Simulation summary

Within harmonic transition-state theory on optB88-vdW//rev-vdW-DF2, the surface reaction N₂H₄(ads) → 2 NH₂(ads) on Mo(321) with CH₂CHCH₂ preadsorbed at a coverage of 2.7 nm⁻² (surface cell area 1.11 nm²) (remark: the same calculation in rev-vdW-DF2 missed its lab check on clean surfaces' barriers; any barrier to entering the layer is left out) is found to have a log10 γ (reaction probability per gas-phase collision with the surface, no blocking by the layer, 300 °C) of 0.0.
Within harmonic transition-state theory on r2SCAN+rVV10//rev-vdW-DF2, HCHO* → HCO* + H* on Ru(0001) with 3.1 Me-amd per nm² (1.59 nm² cell, Me-amd: N,N'-dimethylacetamidinate) (remark: the same calculation in rev-vdW-DF2 missed its lab check on clean surfaces' barriers; any barrier to entering the layer is left out) is found to have a log10 γ (reaction probability per gas-phase collision with the surface, no blocking by the layer, 300 °C) of 0.0.
the reaction Rh(EtCp)(cod)* → Rh(cyclo[C(CHCH3)CHCHCHCH])(cod)* + H* on Rh(111) precovered with 5.7 NH per nm² (1.57 nm² cell, cod: 1,5-cyclooctadiene) was studied in harmonic transition-state theory on r2SCAN+rVV10//rev-vdW-DF2 (remark: the same calculation in rev-vdW-DF2 missed its lab check on clean surfaces' barriers; any barrier to entering the layer is left out; the slab's lower magnetic state isn't used; may be too fast, as any rise to the separated fragments isn't counted), where its log10 γ (reaction probability per gas-phase collision with the surface, no blocking by the layer, 300 °C) equals -1.6.
the reaction Ir(MeCp)(chd)* → Ir(MeCp)* + chd* on Ir(211) precovered with 1.6 (MeCp) per nm² (1.82 nm² cell, chd: 1,3-cyclohexadiene) was studied in harmonic transition-state theory on rev-vdW-DF2 (remark: this method missed its lab check on clean surfaces' barriers; may be too fast, as any rise to the separated fragments isn't counted), where its log10 γ (reaction probability per gas-phase collision with the surface, no blocking by the layer, 300 °C) equals 0.0.